Computed values

With r²SCAN+rVV10, we obtain for fluorinated monoclinic HfO$_2$(001), with 7.6 bridging F per nm², after replacing 1.9 O per nm² by 2 F each (surface area of 1.05 nm² per cell) (remark: the starting surface has a lower form) an average Bader charge, before surface modification, on surface Hf atoms that receive 1 added F of 2.76 e, a Q$_{Bader}$ (mean, after modification) of surface Hf bonded to 1 added F of 2.81 e, an average length of intact back bonds to F and O before modification, for surface Hf that bonds to 1 added F of 2.167 angstrom and an average bond length d$_{avg}$ of unbroken back bonds to F and O (modified surface, surface Hf bonded to 1 added F) of 2.112 angstrom.
Calculations on the initially bare bixbyite In$_2$O$_3$(111) surface at an adsorbed HBr coverage of 0.6 nm⁻² (surface area of 1.78 nm² per cell) with r²SCAN+rVV10 yield an average Bader charge, before surface modification, on surface O atoms that receive 1 added H of -1.24 e, a Q$_{Bader}$ (mean, after modification) of surface O bonded to 1 added H of -1.26 e, an initial mean bond distance to back-bonded In neighbors, intact bonds, for surface O that takes up 1 added H of 2.138 angstrom and a mean bond distance from surface O carrying 1 added H to its back-bonded In neighbors, intact bonds, after modification of 2.299 angstrom.
With r²SCAN+rVV10, we obtain for the hydroxylated (001) surface of anatase TiO$_2$, carrying 4.7 terminal OH per nm², with 4.7 HF per nm² adsorbed (surface area of 1.28 nm² per cell) (remark: a rebuilt layer, which a real surface needn't reach) an average Bader charge, before surface modification, on surface Ti atoms that receive 1 added F of 2.31 e, a Q$_{Bader}$ (mean, after modification) of surface Ti bonded to 1 added F of 2.37 e, an initial mean bond distance to back-bonded O neighbors, intact bonds, for surface Ti that takes up 1 added F of 1.918 angstrom and a mean bond distance from surface Ti carrying 1 added F to its back-bonded O neighbors, intact bonds, after modification of 1.916 angstrom.
Calculations on initially bare AlN(10-10), after adsorbing 8.6 Cl per nm² (0.93 nm² cell) with r²SCAN+rVV10 (remark: a rebuilt layer, which a real surface needn't reach) yield an average Bader charge, before surface modification, on surface N atoms that receive 1 added Cl of -2.42 e, a Q$_{Bader}$ (mean, after modification) of surface N bonded to 1 added Cl of -0.85 e, an initial mean bond distance to back-bonded Al neighbors, intact bonds, for surface N that takes up 1 added Cl of 1.804 angstrom and a mean bond distance from surface N carrying 1 added Cl to its back-bonded Al neighbors, intact bonds, after modification of 1.903 angstrom.
Calculations on restructured amorphous SiO$_2$ bearing OH groups, of which 2.8 per nm² have been replaced with chlorine (surface area of 1.45 nm² per cell) with r²SCAN+rVV10 (remark: a rebuilt layer, which a real surface needn't reach; one patch of a glass that a learned potential made) yield an average Bader charge, before surface modification, on surface Si atoms that receive 1 added Cl of 3.35 e, a Q$_{Bader}$ (mean, after modification) of surface Si bonded to 1 added Cl of 3.30 e, an initial mean bond distance to back-bonded O neighbors, intact bonds, for surface Si that takes up 1 added Cl of 1.627 angstrom and a mean bond distance from surface Si carrying 1 added Cl to its back-bonded O neighbors, intact bonds, after modification of 1.623 angstrom.
Calculations on the clean RuAl(110) surface after uptake of 23.9 O atoms/nm² (surface area of 1.00 nm² per cell) with r²SCAN+rVV10 (remark: a rebuilt layer, which a real surface needn't reach; r2SCAN+rVV10's magnetism here may be an artefact) yield an average Bader charge, before surface modification, on surface Ru atoms that receive 1 added O of -1.83 e, a Q$_{Bader}$ (mean, after modification) of surface Ru bonded to 1 added O of 0.18 e, an initial mean bond distance to back-bonded Al neighbors, intact bonds, for surface Ru that takes up 1 added O of 2.578 angstrom and a mean bond distance from surface Ru carrying 1 added O to its back-bonded Al neighbors, intact bonds, after modification of 2.886 angstrom.
With r²SCAN+rVV10, we obtain for F/Mo(100) with 1.3 F atoms nm⁻² adsorbed on the originally clean surface (surface area of 0.79 nm² per cell) (remark: a rebuilt layer, which a real surface needn't reach; r2SCAN+rVV10's magnetism here may be an artefact) an average Bader charge, before surface modification, on surface Mo atoms that receive 1 added F of -0.10 e, a Q$_{Bader}$ (mean, after modification) of surface Mo bonded to 1 added F of 0.27 e, an average initial length of the Mo–Mo back bonds left unbroken by the modification, for surface Mo atoms that bond to 1 added F of 2.692 angstrom and a mean Mo–Mo back-bond length after modification, intact back bonds of surface Mo bonded to 1 added F of 2.736 angstrom.
With r²SCAN+rVV10, we obtain for restructured amorphous InGaZnO$_4$ bearing OH groups, of which 0.9 per nm² have been replaced with chlorine (surface area of 1.16 nm² per cell) (remark: one patch of a glass that a learned potential made) an average Bader charge, before surface modification, on surface In atoms that receive 1 added Cl of 1.98 e, a Q$_{Bader}$ (mean, after modification) of surface In bonded to 1 added Cl of 1.93 e, an initial mean bond distance to back-bonded O neighbors, intact bonds, for surface In that takes up 1 added Cl of 2.209 angstrom and a mean bond distance from surface In carrying 1 added Cl to its back-bonded O neighbors, intact bonds, after modification of 2.215 angstrom.